DFT results

r²SCAN run on tetragonal SiS₂, temperature: 300 finished: lattice thermal conductivity κ_L in the c direction at room temperature from the phonon BTE with the r2SCAN functional = 16.54 W m-1 K-1
a learned potential, Reuss's bound at 300 K, on a structure that the potential relaxed and DFT didn't run on monoclinic V₂P₂O₇ [C2/c, monoclinic] finished: K_R (300 K, MLIP) = 123.5 GPa
r²SCAN run on BaCaFe2N2 [P-4m2] finished: incompressibility = 88 GPa
r²SCAN run on orthorhombic Hf₂BeB [Amm2, orthorhombic] finished: V/N = 14.1 Å^3/atom
r²SCAN run on hexagonal CoCu₃ [P-6m2, hexagonal] (remark: the magnetic order is undecided) finished: site magnetic moment (max.) = 1.95 μ_B, magnetization = 0.00 T, abs(P(E_F)) = 0.00 %, E(lowest non-FM order) − E(FM) = -3 meV per magnetic atom
r²SCAN run on rhombohedral BaW₆Br₃Cl₁₁ [R3, rhombohedral] finished: incompressibility = 6 GPa
r²SCAN run on cubic MgTi₃N₄ [Pm-3m, cubic] finished: density = 4.90 g/cm3, energy relative to competing phases = 7 meV/atom, cohesive energy per atom = 6.13 eV per atom, total DOS at the Fermi energy = 0.24 per eV per atom
r²SCAN run on CaPtBi [F-43m] finished: minimum ħω_p over polarizations = 4.49 eV, intermediate-to-maximum principal plasma frequency ratio = 1, α_sol (flat surface) = 54 %, visible light transmittance of a film 10 nm thick = 49 %, plasmonic quality factor −ε_1/ε_2 at 633 nm = 0.00, power reflection coefficient at 633 nm = 29 %
r2SCANh run on tetragonal NiIn₂O₄ [P4₁22, tetragonal] finished: site magnetic moment (max.) = 1.70 μ_B, magnetization = 0.00 T, E(lowest non-FM order) − E(FM) = -2 meV per magnetic atom
r2SCAN+rVV10 run on triclinic GaAlH₄SeSBrCl₅ [P1, triclinic] finished: magnetic moment = 0.00 μB per atom
r²SCAN run on ZnAl2Te4 [I-42m], (001) surface (remark: may be polar) finished: surface energy σ = 0.55 J m-2
perturbation theory (r2SCAN) run on SnGeTe2 [Cc] finished: ε_∞ (AMSET input) = 30.5